At the GGA-PBE level, AlSrLi3Te4 in P-43m ((001) in-plane biaxial strain of +1%) shows a volume of 32.1 Å³/atom.